Calculated properties

DFT (r2SCAN) gives calcium palladium oxide (Ca₄PdO₆) (R3̄c, No. 167) (at T = 300 K) a lattice component of thermal conductivity (κl) of 4.1 W m-1 K-1, a κ_lat without phonon-isotope scattering of 4.1 W m-1 K-1, a lattice thermal conductivity κL for 100 nm grains of 3.4 W m-1 K-1, a lattice thermal diffusivity of 1.5 mm²/s, a ρc_v of 2.66 MJ/(m³ K) and a heat-capacity-weighted relative anharmonic linewidth (% of phonon frequency) of 2.1. r2SCAN+rVV10 predicts that CuInSe2 (I-42m) (at 300 K) has a lattice component of thermal conductivity (κl) of 2.1 W m-1 K-1, a κ_lat without phonon-isotope scattering of 2.1 W m-1 K-1, a lattice thermal conductivity κL for 100 nm grains of 1.6 W m-1 K-1, a lattice thermal diffusivity of 1.4 mm²/s, a ρc_v of 1.54 MJ/(m³ K) and a heat-capacity-weighted relative anharmonic linewidth (% of phonon frequency) of 4.1. In the lab, CuInSe2 (chalcopyrite, I-42d) shows a thermal conductivity of 3.7 W/(m K) (300 K). r2SCAN+U gives Co₃O₂F₄ (P2₁/c, No. 14) (at T = 600 K) an a-axis lattice thermal conductivity of 3.1 W m-1 K-1, a κph ∥ b of 3.3 W m-1 K-1 and a lattice part of the thermal conductivity along c of 4.6 W m-1 K-1. r2SCAN+U predicts that magnesium nickel oxide (Mg₄NiO₅) (C2/m, No. 12) (at T = 300 K) has a lattice component of thermal conductivity (κl) of 25 W m-1 K-1, a κ_lat without phonon-isotope scattering of 27 W m-1 K-1, a lattice thermal conductivity κL for 100 nm grains of 14 W m-1 K-1, a lattice thermal diffusivity of 7.5 mm²/s, a ρc_v of 3.35 MJ/(m³ K) and a heat-capacity-weighted relative anharmonic linewidth (% of phonon frequency) of 0.85. DFT (r2SCAN) predicts that potassium chromium selenide (KCrSe₂) (R3̄m, No. 166) (at T = 300 K) has a lattice component of thermal conductivity (κl) of 6.6 W m-1 K-1, a κ_lat without phonon-isotope scattering of 6.9 W m-1 K-1, a lattice thermal conductivity κL for 100 nm grains of 5.3 W m-1 K-1, a lattice thermal diffusivity of 4.0 mm²/s, a ρc_v of 1.67 MJ/(m³ K) and a heat-capacity-weighted relative anharmonic linewidth (% of phonon frequency) of 1.0. r2SCAN+U gives bismuth manganese iridium oxide (BiMnIrO₆) (P4₂nm, No. 102) (at T = 300 K) (remark: metallic, and in good metals electrons carry most of the heat; the lattice part leaves out scattering by electrons, so may be too high) a lattice component of thermal conductivity (κl) of 3.5 W m-1 K-1, a κ_lat without phonon-isotope scattering of 3.5 W m-1 K-1, a lattice thermal conductivity κL for 100 nm grains of 2.8 W m-1 K-1, a lattice thermal diffusivity of 1.3 mm²/s, a ρc_v of 2.77 MJ/(m³ K) and a heat-capacity-weighted relative anharmonic linewidth (% of phonon frequency) of 2.4. DFT (r2SCAN) predicts that LaAl(BO3)2 (R-3) (at 300 K) has an a-axis lattice thermal conductivity of 6.3 W m-1 K-1, a κph ∥ b of 6.3 W m-1 K-1 and a lattice part of the thermal conductivity along c of 3.8 W m-1 K-1. DFT (r2SCAN) predicts that calcium gallium oxide (CaGa₄O₇) (C2/c, No. 15) (at T = 300 K) has an a-axis lattice thermal conductivity of 6.1 W m-1 K-1, a κph ∥ b of 6.0 W m-1 K-1 and a lattice part of the thermal conductivity along c of 9.2 W m-1 K-1. r2SCAN+rVV10 gives high-pressure monoclinic NbS₃ (at T = 600 K) (remark: metallic, and in good metals electrons carry most of the heat; the lattice part leaves out scattering by electrons, so may be too high) a lattice component of thermal conductivity (κl) of 3.8 W m-1 K-1, a κ_lat without phonon-isotope scattering of 3.8 W m-1 K-1, a lattice thermal conductivity κL for 100 nm grains of 2.8 W m-1 K-1, a lattice thermal diffusivity of 1.8 mm²/s, a ρc_v of 2.12 MJ/(m³ K) and a heat-capacity-weighted relative anharmonic linewidth (% of phonon frequency) of 2.0. DFT (r2SCAN) predicts that TlCuPO4 (C2/c) (at 600 K) has an a-axis lattice thermal conductivity of 0.72 W m-1 K-1, a κph ∥ b of 1.0 W m-1 K-1 and a lattice part of the thermal conductivity along c of 0.55 W m-1 K-1. r2SCAN+U gives nickel tin fluoride (NiSnF₄) (P1̄, No. 2) (at T = 300 K) a lattice component of thermal conductivity (κl) of 1.4 W m-1 K-1, a κ_lat without phonon-isotope scattering of 1.4 W m-1 K-1, a lattice thermal conductivity κL for 100 nm grains of 1.3 W m-1 K-1, a lattice thermal diffusivity of 0.51 mm²/s, a ρc_v of 2.72 MJ/(m³ K) and a heat-capacity-weighted relative anharmonic linewidth (% of phonon frequency) of 7.2. DFT (r2SCAN) gives strontium gallium nitride (Sr₃Ga₂N₄) (C2/c, No. 15) (at T = 300 K) an a-axis lattice thermal conductivity of 4.1 W m-1 K-1, a κph ∥ b of 3.9 W m-1 K-1 and a lattice part of the thermal conductivity along c of 4.3 W m-1 K-1. DFT (r2SCAN) gives CaFe2O4-type SrY₂O₄ (at T = 300 K) a lattice component of thermal conductivity (κl) of 4.4 W m-1 K-1, a κ_lat without phonon-isotope scattering of 4.4 W m-1 K-1, a lattice thermal conductivity κL for 100 nm grains of 3.4 W m-1 K-1, a lattice thermal diffusivity of 1.9 mm²/s, a ρc_v of 2.37 MJ/(m³ K) and a heat-capacity-weighted relative anharmonic linewidth (% of phonon frequency) of 2.4. Experiment gives it a thermal conductivity of 7.6 W/(m K) (polycrystal, 300 K, 98.8% dense, laser flash). r2SCAN+U gives silver nickel manganese oxide (Ag₂NiMnO₄) (P2/m, No. 10) (at T = 300 K) a lattice component of thermal conductivity (κl) of 23 W m-1 K-1, a κ_lat without phonon-isotope scattering of 23 W m-1 K-1, a lattice thermal conductivity κL for 100 nm grains of 14 W m-1 K-1, a lattice thermal diffusivity of 8.2 mm²/s, a ρc_v of 2.76 MJ/(m³ K) and a heat-capacity-weighted relative anharmonic linewidth (% of phonon frequency) of 0.85. DFT (r2SCAN) gives Nd2MoO4(SeO3)2 (P-1) (at 300 K) an a-axis lattice thermal conductivity of 2.8 W m-1 K-1, a κph ∥ b of 3.0 W m-1 K-1 and a lattice part of the thermal conductivity along c of 2.2 W m-1 K-1. DFT (r2SCAN) gives Zn₂SnSiAs₄ (I4̄, No. 82) (at T = 600 K) a lattice component of thermal conductivity (κl) of 6.8 W m-1 K-1, a κ_lat without phonon-isotope scattering of 6.9 W m-1 K-1, a lattice thermal conductivity κL for 100 nm grains of 3.6 W m-1 K-1, a lattice thermal diffusivity of 3.9 mm²/s, a ρc_v of 1.74 MJ/(m³ K) and a heat-capacity-weighted relative anharmonic linewidth (% of phonon frequency) of 1.6. r2SCAN+rVV10 gives Sr₆Te₃Se₂S (C2/m, No. 12) (at T = 300 K) an a-axis lattice thermal conductivity of 5.7 W m-1 K-1, a κph ∥ b of 5.4 W m-1 K-1 and a lattice part of the thermal conductivity along c of 5.2 W m-1 K-1. r2SCAN+U predicts that iron oxide (Fe₁₂O₁₃) (P1, No. 1) (at T = 600 K) has a lattice component of thermal conductivity (κl) of 2.5 W m-1 K-1, a κ_lat without phonon-isotope scattering of 2.5 W m-1 K-1, a lattice thermal conductivity κL for 100 nm grains of 2.3 W m-1 K-1, a lattice thermal diffusivity of 0.67 mm²/s, a ρc_v of 3.78 MJ/(m³ K) and a heat-capacity-weighted relative anharmonic linewidth (% of phonon frequency) of 8.0. r2SCAN+rVV10 gives barium aluminum sulfide (BaAl₂S₄) (Cccm, No. 66) (at T = 300 K) an a-axis lattice thermal conductivity of 9.2 W m-1 K-1, a κph ∥ b of 2.9 W m-1 K-1 and a lattice part of the thermal conductivity along c of 2.7 W m-1 K-1. DFT (r2SCAN) predicts that barium chromium sulfide (BaCr₄S₇) (P2₁/c, No. 14) (at T = 300 K) has an a-axis lattice thermal conductivity of 1.2 W m-1 K-1, a κph ∥ b of 1.2 W m-1 K-1 and a lattice part of the thermal conductivity along c of 2.0 W m-1 K-1. r2SCAN+rVV10 gives barium gadolinium indium selenide (Ba₂GdInSe₅) (Cmc2₁, No. 36) (at T = 600 K) an a-axis lattice thermal conductivity of 1.5 W m-1 K-1, a κph ∥ b of 0.55 W m-1 K-1 and a lattice part of the thermal conductivity along c of 0.69 W m-1 K-1. DFT (r2SCAN) predicts that La₂O₂(SO₄) (C2/c, No. 15) (at T = 600 K) has a lattice component of thermal conductivity (κl) of 1.9 W m-1 K-1, a κ_lat without phonon-isotope scattering of 1.9 W m-1 K-1, a lattice thermal conductivity κL for 100 nm grains of 1.7 W m-1 K-1, a lattice thermal diffusivity of 0.69 mm²/s, a ρc_v of 2.69 MJ/(m³ K) and a heat-capacity-weighted relative anharmonic linewidth (% of phonon frequency) of 5.4. DFT (r2SCAN) gives InAlTeO₆ (P3̄1c, No. 163) (at T = 600 K) an a-axis lattice thermal conductivity of 7.3 W m-1 K-1, a κph ∥ b of 7.3 W m-1 K-1 and a lattice part of the thermal conductivity along c of 6.7 W m-1 K-1. r2SCAN+rVV10 gives Cd₂TeSe (I4̄2d, No. 122) (at T = 300 K) an a-axis lattice thermal conductivity of 3.8 W m-1 K-1, a κph ∥ b of 3.8 W m-1 K-1 and a lattice part of the thermal conductivity along c of 3.8 W m-1 K-1. DFT (r2SCAN) gives Eu₂(CN₂)Cl₂ (C2/m, No. 12) (at T = 600 K) an a-axis lattice thermal conductivity of 2.2 W m-1 K-1, a κph ∥ b of 1.8 W m-1 K-1 and a lattice part of the thermal conductivity along c of 1.4 W m-1 K-1. r2SCAN+rVV10 gives Te₂O₃F₂ (P1̄, No. 2) (at T = 300 K) a lattice component of thermal conductivity (κl) of 2.8 W m-1 K-1, a κ_lat without phonon-isotope scattering of 2.8 W m-1 K-1, a lattice thermal conductivity κL for 100 nm grains of 2.2 W m-1 K-1, a lattice thermal diffusivity of 1.2 mm²/s, a ρc_v of 2.35 MJ/(m³ K) and a heat-capacity-weighted relative anharmonic linewidth (% of phonon frequency) of 2.2. DFT (r2SCAN) gives barium gold scandium oxide (Ba₂AuScO₄) (P4/mmm, No. 123) (at T = 300 K) an a-axis lattice thermal conductivity of 3.5 W m-1 K-1, a κph ∥ b of 3.5 W m-1 K-1 and a lattice part of the thermal conductivity along c of 3.7 W m-1 K-1. DFT (r2SCAN) predicts that CaBi6O4(PO4)4 (P-1) (at 300 K) has an a-axis lattice thermal conductivity of 1.2 W m-1 K-1, a κph ∥ b of 1.1 W m-1 K-1 and a lattice part of the thermal conductivity along c of 1.1 W m-1 K-1. DFT (r2SCAN) predicts that bismuth zirconium oxide (BiZrO₄) (P1̄, No. 2) (at T = 300 K) has a lattice component of thermal conductivity (κl) of 2.3 W m-1 K-1, a κ_lat without phonon-isotope scattering of 2.3 W m-1 K-1, a lattice thermal conductivity κL for 100 nm grains of 1.9 W m-1 K-1, a lattice thermal diffusivity of 0.94 mm²/s, a ρc_v of 2.50 MJ/(m³ K) and a heat-capacity-weighted relative anharmonic linewidth (% of phonon frequency) of 3.2. r2SCAN+rVV10 predicts that ScOBr (Pmmn, No. 59) (at T = 600 K) has a lattice component of thermal conductivity (κl) of 2.7 W m-1 K-1, a κ_lat without phonon-isotope scattering of 2.7 W m-1 K-1, a lattice thermal conductivity κL for 100 nm grains of 2.5 W m-1 K-1, a lattice thermal diffusivity of 1.4 mm²/s, a ρc_v of 1.96 MJ/(m³ K) and a heat-capacity-weighted relative anharmonic linewidth (% of phonon frequency) of 6.5. r2SCAN+rVV10 predicts that Ca₃Bi₂ intermetallic (P3̄m1, No. 164) (at T = 300 K) has a lattice component of thermal conductivity (κl) of 2.0 W m-1 K-1, a κ_lat without phonon-isotope scattering of 2.0 W m-1 K-1, a lattice thermal conductivity κL for 100 nm grains of 1.3 W m-1 K-1, a lattice thermal diffusivity of 1.7 mm²/s, a ρc_v of 1.15 MJ/(m³ K) and a heat-capacity-weighted relative anharmonic linewidth (% of phonon frequency) of 3.7. DFT (r2SCAN) gives RbGa₃(SeO₃)₂F₆ (P6₃mc, No. 186) (at T = 300 K) an a-axis lattice thermal conductivity of 1.6 W m-1 K-1, a κph ∥ b of 1.6 W m-1 K-1 and a lattice part of the thermal conductivity along c of 0.80 W m-1 K-1.